EAM (force field) predicts that W3Ag (space group Immm) (remark: doubtful: it relaxed to a cell whose proportions differ from the given one's by over 8%) has a lowest zone-centre optic mode frequency (negative when imaginary) of 103.1 1/cm.
hybrid DFT (HSE06) gives KCaBr3 (space group Cmcm) (-2.25% biaxial strain in the (001) plane) a lowest zone-centre optic mode frequency (negative when imaginary) of 39.63 1/cm.
GFN1-xTB (tight binding) predicts that β1-trinickel silicide (+2% [110] uniaxial strain) has a lowest zone-centre optic mode frequency (negative when imaginary) of -73.62 1/cm.
SOGGA gives As1 Pd1 Ru1 (space group F-43m) a lowest zone-centre optic mode frequency (negative when imaginary) of 217.2 1/cm.